Q: What does DFT (r2SCAN) give for CaMn₃C₄ [No. 215]?
A: The E_compound − E_competing phases is 634 meV atom⁻¹ and the density of states at the Fermi level is 0.14 per eV per atom.

Task: estimate the hybrid DFT (HSE06) result for KI [No. 221].
Answer: theoretical band gap Eg 4.41 eV
When KI (B1 (NaCl-type), Fm-3m) is measured, the band gap is 6.2 eV.